First-principles data

* AlInP$_{2}$, thin film exposing the (11$\bar{2}$0) face, approximately 8 Å thick, {110} in cubic notation, with antimony replacing the outermost phosphorus: HSE03 electron affinity 3.65 eV
* ZrHfP$_{2}$I$_{2}$, isolated sheet: HSE06@PBE (remark: doubtful: the step to a band edge, which was taken from another method's bands, may not hold here) electron affinity 3.90 eV
* (110)-oriented InSr$_{2}$PO$_{6}$ surface [Fm$\bar{3}$m], 5.4 Å thin film: HSE06@PBE electron affinity 2.30 eV
* (11$\bar{2}$0)-oriented AlInSb$_{2}$ surface [R3m], 9.1 Å thin film: HSE06@PBE electron affinity 3.65 eV
* PbBrCl, sheet: r2SCAN meta-GGA electron affinity 4.17 eV
* Al3NAs2 [I-4m2], (100) surface, 3.8 Å film: revTPSS electron affinity 3.83 eV
* (0001)-oriented corundum-type gallium sesquioxide surface, 9.0 Å thin film: DFT (PBEsol) electron affinity 4.01 eV [measured: Ga2O3 (C2/m): electron affinity 4 eV (approximate)]
* (100)-oriented Al$_{2}$GaP$_{3}$ surface [Imm2], 5.8 Å thin film: BLYP+D3(BJ) electron affinity 4.61 eV
* (001)-oriented rocksalt lead monoselenide surface [Fm$\bar{3}$m], 18.3 Å thin film: RPBE electron affinity 3.45 eV [measured: PbSe (Fm-3m): electron affinity 4.2 eV]
* GaAlSb2 [P3m1], (11-20) surface, 4.3 Å film: DFT (PBEsol) electron affinity 3.87 eV
* InB$_{2}$N$_{3}$, isolated sheet: DFT-LDA electron affinity 2.19 eV
* (001)-oriented Cs$_{3}$HF$_{2}$ surface [Immm], 6.4 Å thin film: DFT-LDA electron affinity 0.55 eV